crystal	case	method	remark	E_t − E_v (+1/0), In0.5Ga0.5As [eV]	E_t − E_v (0/-1), In0.5Ga0.5As [eV]
ordinary As-As bond with an additional nitrogen atom close to the interface between an Al2O3 overlayer and As-terminated In0.5Ga0.5As(001)	1.2 Å below the upper Al2O3/As-terminated In0.5Ga0.5As(001) interface (interface 1), in the In0.5Ga0.5As	DFT-HSE06	one site in one model; a metastable level; includes a wider rearrangement of the stack; this method missed its lab check	0.23	0.15